Simulation summary

Sr$_{2}$CaAs$_{2}$ in Ibam | r²SCAN+rVV10 | B/G ratio 1.93 | longitudinal acoustic velocity 4.15 km s⁻¹ | S-wave velocity V$_{S}$ 2.30 km s⁻¹ | average elastic wave velocity v$_{m}$ 2.56 km s⁻¹ | Debye temperature T$_{D}$ 241 K | minimal lattice thermal conductivity (k$_{min}$) 0.49 W/m·K
LaScMgZn in P4mm | r2SCAN | Fermi-level DOS projected onto La 5d orbitals (per eV per La atom) 1.22 | Fermi-level DOS projected onto La 4f orbitals (per eV per La atom) 0.13 | Fermi-level DOS projected onto Sc 3d orbitals (per eV per Sc atom) 1.25 | Fermi-level DOS projected onto Zn 3d orbitals (per eV per Zn atom) 0.019
HfCuSn in P6$_{3}$mc | r2SCAN | interband imaginary permittivity ε″ at 0.5 eV 28 | interband imaginary permittivity ε″ at 0.75 eV 24 | interband imaginary permittivity ε″ at 1 eV 22 | interband imaginary permittivity ε″ at 1.25 eV 21 | interband imaginary permittivity ε″ at 1.5 eV 27 | interband imaginary permittivity ε″ at 2 eV 18
Mn$_{2}$O$_{3}$F in C2 | r²SCAN+U | average QTAIM charge of Mn 1.99 e | average QTAIM charge of O -1.08 e | average QTAIM charge of F -0.75 e
Fe$_{4}$Rh$_{2}$GaSi in P$\bar{4}$m2 | r2SCAN | local magnetic moment on Rh 0.38 μB | local magnetic moment on Ga -0.07 μB | local magnetic moment on Si -0.07 μB
C$_{16}$H$_{20}$Gd$_{2}$O$_{20}$S$_{2}$ in P$\bar{1}$ | r²SCAN+rVV10 | calculated bandgap energy 3.78 eV
ZrMn$_{2}$Ni$_{9}$ in P4/mmm | r2SCAN | plasma frequency 3.67 eV | rms Fermi velocity ⟨v_F²⟩^(1/2) 3.39 ×10⁵ m/s | ρλ 14.8 ×10⁻¹⁶ Ω m² | ħω_p,min 2.94 eV | maximum plasma energy ħω_p 3.98 eV | best-axis ρλ 12.7 ×10⁻¹⁶ Ω m²
CaLa$_{4}$P$_{5}$ in Immm | r²SCAN+rVV10 | Fermi-level DOS projected onto Ca 3d orbitals (per eV per Ca atom) 0.20 | Fermi-level DOS projected onto La 5d orbitals (per eV per La atom) 0.17 | Fermi-level DOS projected onto La 4f orbitals (per eV per La atom) 0.13 | Fermi-level DOS projected onto P 3p orbitals (per eV per P atom) 1.00